Simulation summary

formula & system & functional & remark & out-of-plane IR intensity per cell [km/mol] \\
\hline
α-cristobalite SiO2(101) with 4.9 single silanols per nm² & band of the O-H stretch of OH bonded to Si (one mode per cell) at the reacting site after the step O-HfCl3* + MeNH2 → O-HfCl2(NHMe)* + HCl (earlier: HfCl4 binds at O-H and loses Cl as HCl), 1.6 nm² cell & GGA-PBEsol & not checked against measurements; another conformer than in r2SCAN+rVV10; the product may have lower forms & 1.3 \\